First-principles data

trigonal niobium subnitride (space group P-31m), C bound to the N vacancy, energetically most favorable N site, C adjacent to 6 Nb
functional: r²SCAN
remark: not checked against measurements; the lowest interstitial has a host atom off its site, which may take a high barrier to reach; in the undisturbed crystal it would dissolve less, bind to vacancies more strongly and perhaps move faster
binding energy of interstitial carbon to the vacancy excluding ZPE (positive for attraction): 2.00 eV
vacancy trapping energy of interstitial carbon with zero-point correction (positive when trapping is favorable): 2.00 eV

cubic platinum dialuminide (space group Fm-3m), C bound to the Pt vacancy, C at a site neighboring 8 Al
functional: PBEsol on rescaled r2SCAN geometries
remark: not checked against measurements; the lowest interstitial has a host atom off its site, which may take a high barrier to reach; in the undisturbed crystal it would dissolve less, bind to vacancies more strongly and perhaps move faster
binding energy of interstitial carbon to the vacancy excluding ZPE (positive for attraction): 1.99 eV
trapping energy of interstitial carbon at the vacancy (positive if trapping is favourable, including r2SCAN zero-point energy): 2.02 eV

hexagonal rhenium (space group P6_3/mmc), bound vacancy–carbon pair, C at a site neighboring 5 Re
functional: r²SCAN
remark: not checked against measurements
binding energy of interstitial carbon to the vacancy excluding ZPE (positive for attraction): 0.54 eV
vacancy trapping energy of interstitial carbon with zero-point correction (positive when trapping is favorable): 0.56 eV

hexagonal osmium (space group P6_3/mmc), bound vacancy–carbon pair, C at a site neighboring 5 Os
functional: r²SCAN
remark: not checked against measurements
binding energy of interstitial carbon to the vacancy excluding ZPE (positive for attraction): 1.84 eV
vacancy trapping energy of interstitial carbon with zero-point correction (positive when trapping is favorable): 1.85 eV

hexagonal vanadium disilicide (space group P6_222), C bound to the V vacancy, C adjacent to 4 Si and 1 V
functional: r²SCAN
remark: not checked against measurements
binding energy of interstitial carbon to the vacancy excluding ZPE (positive for attraction): 0.91 eV
vacancy trapping energy of interstitial carbon with zero-point correction (positive when trapping is favorable): 0.90 eV